{"formula": "Fe2Rh3Sr", "sg": "P6/mmm", "xc": "r²SCAN", "mean Bader charge (Sr) [e]": 1.38, "mean Bader charge (Fe) [e]": 0.46, "mean Bader charge (Rh) [e]": -0.77}
{"formula": "Rb2Se2", "sg": "P-62m", "xc": "r²SCAN+rVV10", "mean Bader charge (Rb) [e]": 0.79, "mean Bader charge (Se) [e]": -0.79}